clean (10-10) facet of Ru, RuO4 adsorbed, 0.92 nm² of surface per supercell by r2SCAN+rVV10 (remark: a bond of the adsorbed molecule is much longer than in the gas; r2SCAN+rVV10's magnetism here may be an artefact) → change in the cell's dipole moment on adsorption (positive if its positive end points outward) -0.31 e Å, change in work function on adsorption 0.59 eV, zero-point correction to the adsorption energy -0.03 eV, harmonic entropy of adsorption (250 °C, 1 bar) -188 J/(mol K)
amorphous HfO2 with 6.7 OH per nm², reaction O-H* + Ge2H6 → O-GeH3* + GeH4, 1.19 nm² cell by optB88-vdW//r2SCAN+rVV10 (remark: not checked against measurements; one patch of a glass that a learned potential made) → reaction energy (from the separated reactants to the adsorbed products) -0.48 eV, reaction energy (from the separated reactants to the separated products) 0.00 eV, desorption energy of the gaseous product 0.48 eV